DFT results

When the (310) surface plane of antiperovskite PbSc3B is calculated with r2SCAN+rVV10, the electron work function is 3.4 eV.
When the (013) surface plane of calcium gadolinium oxide Ca2GdO3 in Immm, No. 71 is calculated with r2SCAN+rVV10, the electron work function is 3.5 eV.
When the (10-16) surface plane of gold titanium nitride AuTi5N4 in P6_3/mmc, No. 194 is calculated with PBEsol, the electron work function is 4.1 eV.
We ran r²SCAN on the (010) surface plane of tantalum vanadium silicide Ta3V7Si6 in Cm, No. 8 and found that its electron work function is 4.0 eV.
We ran r²SCAN on the (31-1) surface of Fe2Ni3 in C2/m and found that its electron work function is 4.9 eV.
When the (010) surface plane of Sc4SiTe3 in P2/c, No. 13 is calculated with r²SCAN, the electron work function is 3.5 eV.
When the (110) surface of Al5Ge in Cmmm is calculated with PBEsol, the electron work function is 4.3 eV.
We ran r²SCAN on the (10-13) surface plane of calcium zinc silicide CaZnSi in P6_3/mmc, No. 194 and found that its electron work function is 3.2 eV.